First-principles data

[ωB97M-V//ωB97X-D3(BJ)] loss of Br⁻ from gaseous B₂Br₄⁻ to give BBr₂BBr, parent molecule: diboron tetrabromide (remark: not checked against measurements): D(0 K) = 2.69 eV